* SiO2 on Si(001) under 1.5% biaxial compression, Si atom (bonded to 1 O at 1.65 Å and 3 Si at 2.35 to 2.54 Å; 1.4 Å from the defect's centre; 0.9 Å into the Si from the interface) at an O vacancy (charge 0; 0.4 Å into the Si from the interface) in a stack: hybrid DFT (HSE06) (remark: one small model of the interface) ground-state intrinsic atomic orbital charge q_IAO of Si 0.57 e